Calculated properties

According to rev-vdW-DF2 on r²SCAN+rVV10 geometries, the reaction Zn-O + NH3 → Zn-NH2 + H-O of one molecule with one Zn-O bond in non-crystalline InGaZnO4 (at one 1.95 Å bond picked for a low transition state and for a low product, with the attacked Zn bonded to 4 O, and the leaving O to 2 Zn, 1 Ga and 1 In at angles of 90°, 104° and 157° to the bond) (remark: barely checked against measurements; a learned potential made the glass; other bonds change too; probably about 0.2 eV too low, to judge by coupled cluster on molecules; the search is unsure in glasses with a metal; the attacked bond doesn't fully break; a higher saddle may lie on the way) has a transition state energy ETS (referenced to the free gas and pristine glass) of 0.20 eV.